Compound & System & Functional & Remark & ⁷¹Ga quadrupole coupling C_Q (eQV_zz/h) [MHz] & Asymmetry parameter of the nuclear quadrupole interaction \\
\hline
amorphous In-Ga-Zn oxide (In:Ga:Zn = 2:3:1) & Ga atom (with a share of the trapped electrons; neighbours O at 1.88, 1.90 and 2.02 Å; nearest metal Ga at 2.44 Å; 1.7 Å from the defect) at an O vacancy (charge 0; the missing O was bonded to 2 Ga and 1 Zn; nearest metals Ga at 1.6 Å, Ga at 1.7 Å, Zn at 2.7 Å, Ga at 3.4 Å and Zn at 3.5 Å) & LAK on r2SCAN geometries & such values missed their lab check; a learned potential made the glass & 29.3 & 0.47 \\